Crystal, Case, Functional, Remark, Result
"surface reaction AlH(CH3)Cl_ads → AlHCl_ads + CH3_ads on RuAl(100), Al termination", -, harmonic transition-state theory on optB88-vdW//rev-vdW-DF2, the same calculation in rev-vdW-DF2 missed its lab check on barriers, "log10(kf/s⁻¹) at 200 °C 0.1; log10(kf/s⁻¹) at 300 °C 2.3; log10(kf/s⁻¹) at 400 °C 3.9; log10 of the reverse rate coefficient in s⁻¹ per surface site at 300 °C, for unit coverages of the reacting species 5.9; log10 of the reaction probability per incident gas molecule at 300 °C 0.0"
gaseous bis(tert-butyl)tellurium (Te(tBu)2), "C atom (bonded to 3 H and C; one of 6 alike), isolated molecule", PBEsol ΔSCF on r2SCAN+rVV10 geometries, "its lab check passed, but lacked some of these elements", "C 1s core ionization energy (vacuum-level reference, calibrated using one measured peak) 290.34 eV; carbon 1s core-electron binding energy shift (ΔCEBE) from C bonded to 4 H in gaseous CH4 -0.50 eV"
gas-phase dissociation MoO(OMe)2 → Mo(OMe)2 + O, -, PBE0-D3(BJ)//ωB97X-D3(BJ), not checked against measurements; a ground state's spin is unsure, dissociation energy at 0 K 6.74 eV
gaseous Ru(acac)(CO)2, name: (acetylacetonato)dicarbonylruthenium, ωB97M-V//ωB97X-D3(BJ), -, weight of Ru-centered 4d orbitals in the relaxed anion's excess-electron orbital 77 %; weight of Ru-centered 5s orbitals in the relaxed anion's excess-electron orbital 19 %; root-mean-square orbital radius r_rms of the excess electron (relaxed anion) 1.4 Å
CoCl2(10-14), "reaction Co* + Cl* + HI(g) → CoI* + HCl(g) at a top Co atom (originally bonded to 5 Cl), 1.49 nm² cell", r2SCAN+rVV10, not checked against measurements, reaction energy for uptake of the ligand -0.15 eV
AlN(0001) with a 3:4 ratio of adsorbed F to top-layer Al, "Cl atom (bonded to Al of the surface) of reacted AlMe2Cl (split into C2H6Al (on Al and F) and Cl (on Al)), at a coverage of 1.00/nm²", r2SCAN on r2SCAN+rVV10 geometries, the slab has an unscreened polarization field; other products may be lower, "atoms-in-molecules (AIM) charge on Cl in the ground state -0.79 e; Cl Bader charge (core-hole state, incl. hole charge) 0.01 e; change in adsorbate Bader electron population from the ground state to the core-hole state (overestimates electron transfer) 0.17"
bare W(110), "reaction HfCl4 → HfCl3* + Cl* at a full inhibitor layer of acetic acid (bound by AcOH → C2H3O2* + ½ H2; 7.4 per nm²), less one molecule per cell,, 1.48 nm² cell", r2SCAN+rVV10, "not checked against measurements; the inhibitors move aside, over an unknown barrier", "TS energy relative to separated reactants 1.46 eV; surface reaction barrier starting from the adsorbed state 1.84 eV; ΔETS, inhibited minus uninhibited surface, each at its best site 4.48 eV; reaction energy to the adsorbed products, relative to the separated reactants 0.37 eV"
the gas-phase dissociative electron attachment e⁻ + RuI4 → RuI3⁻ + I, -, B2GP-PLYP-D3(BJ)//ωB97X-D3(BJ), not checked against measurements, 0 K thermochemical limit for the reaction -1.16 eV
cyclo[C(CHCH2)CH(O)CHCHCHCH]* + O* → cyclo[C(CHCH)CH(O)CHCHCHCH]* + OH* on Ru(10-15), -, harmonic transition-state theory on rev-vdW-DF2, this method missed its lab check on barriers, "log10(kf/s⁻¹) at 200 °C, per site at unit coverages -2.8; log10(kf/s⁻¹) at 300 °C, per site at unit coverages -0.1; log10(kf/s⁻¹) at 400 °C, per site at unit coverages 1.8; log10 of the reverse rate coefficient in s⁻¹ per surface site at 300 °C, for unit coverages of the reacting species 1.1"
a-Al2O3 slab with 7.2 surface OH per nm², "reaction AlMe3 → AlMe2* + Me* (AlMe3 = trimethylaluminium) at a full inhibitor layer of bis(dimethylamino)dimethylsilane (bound by SiMe2(NMe2)2 + H* → SiC4H12N* + C2H7N; 1.8 per nm²), 1.11 nm² supercell, gas pressure 10 Pa", transition-state theory on r2SCAN+rVV10, "not checked against measurements; from a constrained structure, not a true saddle; one patch of a glass that a learned potential made; the slab has a lower form; the true top may be higher; with estimated vibrations", "log10 of the pre-exponential factor for the reaction from the adsorbed state in s⁻¹ at 250 °C 13.1; log10 of the first-order rate constant for reaction of the adsorbed species, in s⁻¹, at 250 °C -1.9"
parallel bilayer of MoSe2 on WSe2 midway between AbA BcB and AbA CaC stacking, "site order bottom to top, uppercase = anion, coherently strained layers, symmetric double-gate doping, Tel = 300 K, fixed ions", r2SCAN+rVV10, not checked against measurements, electronic free energy measured from the AbA BcB registry at a p-type carrier density of 3×10¹³ cm⁻² 15.98 meV per unit cell; electronic free energy measured from the AbA BcB registry at a p-type carrier density of 1×10¹³ cm⁻² 15.56 meV per unit cell; electronic free energy measured from the AbA BcB registry at a p-type carrier density of 0.3×10¹³ cm⁻² 15.35 meV per unit cell; electronic free energy relative to AbA BcB stacking with no carriers 15.25 meV per unit cell; electronic free energy relative to AbA BcB stacking at an electron density of 0.3×10¹³ cm⁻² 15.19 meV per unit cell; electronic free energy relative to AbA BcB stacking at an electron density of 1×10¹³ cm⁻² 15.06 meV per unit cell
bare Ir(111) surface, "Hf atom (in C6H18HfN3; bonded to 3 N, and to 3 Ir of the surface) of the adsorbed product of the step Hf(NMe2)4 → Hf(NMe2)3* + NMe2*, at a coverage of 0.98/nm²", r2SCAN+rVV10, the product may have lower forms, shortest Hf–N bond 2.05 Å; longest Hf-N bond distance 2.13 Å; closest Hf–Ir contact distance to the surface 2.58 Å; longest Hf–Ir bond length to the surface 2.84 Å; vertical distance above the highest heavy atom of the adsorbate-free surface 2.3 Å
epitaxial Ni strained to the in-plane lattice of Al(100), -, GGA-PBEsol, the same calculation in r2SCAN+rVV10 missed its lab check on wetting, "energy per atom to add ML 1, referenced to strain-free bulk metal (negative if wetting) -0.14 eV; energy per atom to add ML 2, referenced to strain-free bulk metal 0.44 eV; energy per atom to add ML 3, referenced to strain-free bulk metal 0.02 eV; formation energy of the first monolayer per unit area, from the bulk metal and the bare substrate -0.28 J/m²; adsorption energy per atom of the first monolayer, free-atom reference (positive = exothermic) 5.60 eV; energy per atom for the first ML to go subsurface, under the outermost substrate layer -0.97 eV"
gaseous TiOCl, name: chlorooxotitanium, binary-encounter-Bethe (BEB) theory on Hartree-Fock orbitals with an ωB97M-V threshold, not checked against measurements; its ionization threshold is unsure; Hartree-Fock's electronic state may differ from DFT's, total electron impact ionisation cross-section at 10 eV 0.0771 Å²; total electron impact ionisation cross-section at 12 eV 0.222 Å²; total electron impact ionisation cross-section at 15 eV 1.35 Å²; total electron impact ionisation cross-section at 20 eV 3.30 Å²; total electron impact ionisation cross-section at 30 eV 5.70 Å²; total electron impact ionisation cross-section at 50 eV 7.69 Å²
ZrO2 with the tetragonal P42/nmc structure, "epitaxial constraint: polar phase (111), biaxial strain 0%, orientation chosen by lowest energy for this phase", DFT-LDA, the same calculation in r2SCAN+rVV10 missed its lab check, total energy relative to the ferroelectric orthorhombic (Pca2_1) film 12.6 meV per formula unit
thermal atomic layer deposition of TiAl on the Al-terminated (110) surface of γ-TiAl by sequential exposure to TiI4 and Al(C2H5)3, "doses: 10 Pa for 2 s then 100 Pa for 10 s, with 5 s purges", a mean-field microkinetic model on r2SCAN+rVV10//rev-vdW-DF2 (worse than guessing on published processes), "this model missed its lab check; saturation is unsure, as dense layers rebuild the surface; the slab's lower magnetic state isn't used; no growth of TiAl, with solid TiC favoured; that may be false, as this functional puts deposition too far uphill; not yet steady; the outcome rests on a by-product's vapour pressure, which is very unsure", net Al growth per cycle at 200 °C 0.013 atoms/nm²; net Ti growth per cycle at 200 °C 0.0060 atoms/nm²